Si dangling bond (backed by two O and one Si) with added Br near the interface of SiO2 on Si0.75Ge0.25(110) strained to Si, 1.4 Å into the amorphous SiO2 from interface 1 | r2SCAN (remark: one site in one model; the site was built around H, so may be tight; a lower structure may be missing; not checked against measurements) | binding energy of Br relative to a free Br atom (positive if bound), charge state 0 before and after binding 3.33 eV | binding energy of Br in the p-type limit (E_F at the Si0.75Ge0.25 VBM, free-atom reference, positive if bound) 3.29 eV | binding energy with respect to free atomic bromine for a mid-gap Fermi level in Si0.75Ge0.25 (positive means favourable) 3.33 eV | bromine binding energy referenced to the isolated atom in the n-type limit (Fermi energy at the CBM of Si0.75Ge0.25, positive if favorable) 3.33 eV